DFT results

Ge4 Ni1 Pt1 (P2<sub>1</sub>2<sub>1</sub>2, orthorhombic) by r2SCAN meta-GGA → E<sub>f</sub> -0.20 eV atom⁻¹
Pb3 S4 Zn1 (R-3m, rhombohedral) by r2SCAN meta-GGA → E<sub>f</sub> -0.61 eV atom⁻¹